Calculations on 1/2⟨110⟩ edge dislocation with an O interstitial in metallic rhodium (space group Fm-3m) (b = 1/2⟨110⟩, line direction ⟨112⟩, slip plane (111), defect spacing of 9.3 Å along the line) with DFT-PBEsol (remark: the same calculation in r2SCAN missed its lab check in other metals) yield a defect–dislocation binding energy, positive for attraction of 1.43 eV.
Calculations on substitutional Cu on the W site at the 1/2⟨111⟩ screw dislocation in wolfram (space group Im-3m) (Burgers vector b = 1/2⟨111⟩, ξ = ⟨111⟩, linear defect density of 1 per 8.2 Å) with DFT-PBEsol (remark: the same calculation in r2SCAN missed its lab check) yield a defect–dislocation binding energy, positive for attraction of 0.93 eV.
Calculations on silicon on the arsenic sublattice at the As-core 90° Shockley partial dislocation in gallium monoarsenide (space group F-43m) (Burgers vector 1/6⟨112⟩, line along ⟨110⟩, glide plane (111), core structure: glide set, with the double-period reconstruction, one defect per 16.0 Å of line) with HSE06 on r2SCAN geometries (remark: the same calculation in r2SCAN missed its lab check in Si; includes the potential of a charged line, which depends on the cell) yield a segregation energy to the dislocation for charge state -1, sign chosen so that positive means attraction of 0.94 eV.
With dielectric-dependent r2SCAN hybrid on r2SCAN geometries, we obtain for interstitial Ta at the 90° Shockley partial in Si (space group Fd-3m) (Burgers vector 1/6⟨112⟩, line along ⟨110⟩, glide plane (111), core structure: glide set, with the double-period reconstruction, one defect per 15.4 Å of line) (remark: the same calculation in r2SCAN missed its lab check) a segregation energy to the dislocation for charge state 0, sign chosen so that positive means attraction of 0.80 eV.
Calculations on V_In at the perfect screw dislocation core in indium monophosphide (space group F-43m) (Burgers vector 1/2⟨110⟩, line along ⟨110⟩, core structure: glide set, reconstructed with a double period, one defect per 16.7 Å of line) with DFT-r2SCAN (remark: this method missed its lab check in Si; a neighbour fills the vacancy at the core or in the bulk) yield a segregation energy to the dislocation for charge state +1, sign chosen so that positive means attraction of 1.55 eV and a segregation energy to the dislocation for charge state 0, sign chosen so that positive means attraction of 1.53 eV.
Calculations on substitutional V solute on the Co site at the core of a basal-slip ⟨a⟩ edge dislocation in cobalt metal (space group P6₃/mmc) (dislocation with 1/3⟨11-20⟩ Burgers vector on the (0001) slip plane, line parallel to ⟨1-100⟩, supercell length 8.7 Å per defect along the line) with r2SCAN on RPBE geometries (remark: this method missed its lab check in other metals; this method wrongly puts fcc cobalt below hcp) yield a defect–dislocation binding energy, positive for attraction of 0.05 eV.
Calculations on interstitial Cu at the perfect screw dislocation in Ge (space group Fd-3m) (Burgers vector 1/2⟨110⟩, line along ⟨110⟩, core structure: glide set, reconstructed with a double period, one defect per 16.1 Å of line) with HSE06 on r2SCAN geometries (remark: the same calculation in r2SCAN missed its lab check in Si; the clean core has a lower form, which was corrected for; an electronic state is unsure) yield a segregation energy to the dislocation for charge state +1, sign chosen so that positive means attraction of 0.60 eV.
With RPBE on PBEsol geometries, we obtain for substitutional Ga on the Al site at the 1/2⟨110⟩ edge dislocation in aluminium (space group Fm-3m) (b = 1/2⟨110⟩, line direction ⟨112⟩, slip plane (111), defect spacing of 9.8 Å along the line) (remark: the same calculation in r2SCAN missed its lab check) a defect–dislocation binding energy, positive for attraction of 0.11 eV.